bare CoSi2(111) slab whose topmost trilayer is Si–Co–Si, surface Si atom (bonded to 3 Co and 2 Si, and to O of the adsorbate; level with the adsorbate-free surface's top heavy atom) beside intact adsorbed CO2, adsorbate coverage of 0.91 per nm²
functional: r²SCAN ΔSCF on r²SCAN+rVV10 geometries
remark: its lab check passed, but had no case like this
core-level Si 2p3/2 binding energy (from the Fermi level, calibrated to one measured line): 99.76 eV
core-level Si 2p3/2 binding-energy shift (relative to the substrate's own line): 0.37 eV
initial-state part of the Si 2p3/2 shift (relative to the substrate's own line): 0.38 eV
final-state (screening) part of the Si 2p3/2 shift (relative to the substrate's own line): -0.01 eV

Si(100)-2×1 surface saturated with H–Si–Si–NH2 dimers, all oriented the same way within a row, surface Si atom (bonded to N and 2 Si, and to F of the adsorbate; 1.6 Å below the adsorbate-free surface's top heavy atom) beside reacted F2 (split into 2 × F (on Si)), adsorbate coverage of 0.85 per nm²
functional: PBEsol ΔSCF on r²SCAN+rVV10 geometries
remark: other products may be lower
core-level Si 2p3/2 binding energy (from the vacuum level of the adsorbate-free surface, calibrated to one measured line): 104.82 eV
core-level Si 2p3/2 binding-energy shift (relative to the substrate's own line): 1.43 eV

Si0.5Ge0.5(100)-(2×1):H with one H per dimer atom, surface Si atom (bonded to Si and 2 Ge, and to C of the adsorbate; level with the adsorbate-free surface's top heavy atom) beside reacted C2H4 (turned into C2H5 (with H from the slab, on Si)), adsorbate coverage of 0.82 per nm²
functional: PBEsol ΔSCF on r²SCAN+rVV10 geometries
remark: one random arrangement of the alloy; other products may be lower
core-level Si 2p3/2 binding energy (from the vacuum level of the adsorbate-free surface, calibrated to one measured line): 104.22 eV
core-level Si 2p3/2 binding-energy shift (relative to the substrate's own line): 0.14 eV

amorphous Al2O3 with 7.2 OH per nm², Si atom (bonded to 4 F, and to O of the surface) of intact adsorbed SiF4, coverage 0.90 per nm²
functional: PBEsol ΔSCF on r²SCAN+rVV10 geometries
remark: its lab check passed, but had no case like this; one small patch, and a learned potential made the glass; the surface is metastable, as it has a lower form; a bond of the surface opens
core-level Si 2p3/2 binding energy (from the vacuum level of the adsorbate-free surface, calibrated to one measured line): 109.18 eV

bare C54-phase TiSi2(001), surface Si atom (bonded to Si and 3 Ti, and to 2 Si of the adsorbate; 0.1 Å above the adsorbate-free surface's top heavy atom) beside reacted Si2H6 (split into 2 × SiH3 (on Si and Ti)), adsorbate coverage of 0.64 per nm²
functional: RPBE ΔSCF on r²SCAN+rVV10 geometries
remark: its lab check passed, but had no case like this; the thin slab distorts; the surface is metastable, as it has a lower form; other products may be lower
core-level Si 2p3/2 binding energy (from the Fermi level, calibrated to one measured line): 99.58 eV
core-level Si 2p3/2 binding-energy shift (relative to the substrate's own line): 0.51 eV

clean (100)-oriented TiN surface, Si atom (bonded to O and 3 C) of intact adsorbed SiMe3(OMe), adsorbate coverage of 0.86 per nm²
functional: RPBE ΔSCF on r²SCAN+rVV10 geometries
remark: its lab check passed, but had no case like this; the hole is probably overscreened in this small cell
core-level Si 2p3/2 binding energy (from the Fermi level, calibrated to one measured line): 102.70 eV

bare Rh(111) surface, Si atom (bonded to 3 Cl and Si; one of 2 alike) of intact adsorbed Si2Cl6, adsorbate coverage of 1.01 per nm²
functional: r²SCAN ΔSCF on r²SCAN+rVV10 geometries
remark: its lab check passed, but had no case like this; at best metastable, as a reacted form is lower
core-level Si 2p3/2 binding energy (from the Fermi level, calibrated to one measured line): 102.41 eV

β-Si3N4(0001) with 6.0 NH2 and 6.0 NH per nm², surface Si atom (bonded to 3 N, and to F of the adsorbate; 1.5 Å below the adsorbate-free surface's top heavy atom) beside reacted F2 (split into FH2N (with NH2 from the slab, with no bond to the surface) and F (on Si)), coverage 0.67 per nm²
functional: PBEsol ΔSCF on r²SCAN+rVV10 geometries
remark: its lab check passed, but had no case like this; other products may be lower
core-level Si 2p3/2 binding energy (from the vacuum level of the adsorbate-free surface, calibrated to one measured line): 105.25 eV
core-level Si 2p3/2 binding-energy shift (relative to the substrate's own line): 0.70 eV

CH3-terminated amorphous SiO2 (4.1 Si-CH3 nm⁻²), Si atom (in Cl3Si; bonded to 3 Cl, and to O of the surface) of reacted SiCl4 (split into Cl3Si (on O) and Cl (on Si)), adsorbate coverage of 0.69 per nm²
functional: PBEsol ΔSCF on r²SCAN+rVV10 geometries
remark: its lab check passed, but had no case like this; one small patch, and a learned potential made the glass; other products may be lower
core-level Si 2p3/2 binding energy (from the vacuum level of the adsorbate-free surface, calibrated to one measured line): 108.39 eV
core-level Si 2p3/2 binding-energy shift (relative to the substrate's own line): 0.55 eV

bare, unpassivated NiSi(010) (space group No. 62, Pnma setting, b shortest), surface Si atom (bonded to 4 Ni and Si, and to C of the adsorbate; 0.1 Å above the adsorbate-free surface's top heavy atom) beside intact adsorbed hexafluoroacetylacetone (enol), adsorbate coverage of 0.89 per nm²
functional: RPBE ΔSCF on r²SCAN+rVV10 geometries
remark: its lab check passed, but had no case like this; the thin slab distorts; the surface is metastable, as it has a lower form
core-level Si 2p3/2 binding energy (from the Fermi level, calibrated to one measured line): 99.60 eV
core-level Si 2p3/2 binding-energy shift (relative to the substrate's own line): -0.08 eV

F-terminated monoclinic HfO2(001) (7.6 bridging F/nm²), Si atom (in C3H9Si; bonded to 3 C, and to O of the surface) of reacted SiMe3Cl (split into C3H9Si (on O) and Cl (on Hf)), adsorbate coverage of 0.95 per nm²
functional: HSE06 ΔSCF on r²SCAN+rVV10 geometries
remark: its lab check passed, but had no case like this; one of several forms of this termination; the surface is metastable, as it has a lower form; other products may be lower
core-level Si 2p3/2 binding energy (from the vacuum level of the adsorbate-free surface, calibrated to one measured line): 106.46 eV

bare Ru(0001), Si atom (in C3H9Si; bonded to 3 C, and to 3 Ru of the surface) of reacted SiHMe3 (split into C3H9Si (on Ru) and H (on Ru)), coverage 0.99 per nm²
functional: r²SCAN ΔSCF on r²SCAN+rVV10 geometries
remark: its lab check passed, but had no case like this; other products may be lower
core-level Si 2p3/2 binding energy (from the Fermi level, calibrated to one measured line): 99.63 eV